Compound, Symmetry, Case, Method, Result
CdZnSeTe, Cc, "Hg_Zn center, 1 out of 8", PBEsol0, calculated width of the largest electronic gap close to EF 2.257 eV; calculated energy of the lowest unoccupied state relative to the highest occupied state 2.257 eV
GaAl3P2As2(11-20) slab, P3m1, film 3.9 angstroms in thickness, PET-MAD-S 1.6 (machine-learned potential), surface formation energy 0.67 J m-2